Simulation summary

PW91 predicts that KLaFeTaO6 in F-43m, cubic (remark: doubtful: the cells may be in different spin or electronic states, so their differences needn't come from the stated change) has a net magnetic moment of 0.2 μB/atom.

GGA-PBEsol predicts that MnFePd3Ni3 in Pmmm, orthorhombic (uniaxial strain ε = +0.8% along [010]) has a net magnetic moment of 1.2 μB/atom.

r²SCAN gives Pb4FeRuTa2O12 in I4/mmm, tetragonal (uniaxial strain ε = -3% along [100]) a net magnetic moment of 0.3 μB/atom.

BLYP predicts that CoSnN2 in P3m1 has a net magnetic moment of 0.5 μB/atom.

GGA-PBE predicts that Sc3V2Si3 in P63/mcm, hexagonal has a net magnetic moment of 0.0 μB/atom.

DFT-LDA gives MnFeGa2F10 in C2/m, monoclinic a net magnetic moment of 0.6 μB/atom.

GGA-PBEsol gives CoNi2Cu in C2/m, monoclinic a net magnetic moment of 0.7 μB/atom.

GGA-PBE predicts that FeSb in P63/mmc, hexagonal (remark: doubtful) has a net magnetic moment of 0.7 μB/atom.